{"formula": "GeSb2Te4", "sg": "R3m", "case": "sheet, 1 layer", "xc": "rVV10", "cleaving energy [J/m2]": 0.46}